Simulation summary

monoclinic ordered MgMo0.5W0.5Se4 (C2) / SCAN+rVV10 (remark: doubtful: the cell and its end members may not have kept one structure) / energy of mixing from MgWSe4 and MgMoSe4 in the C2/c structure -0.048 meV/atom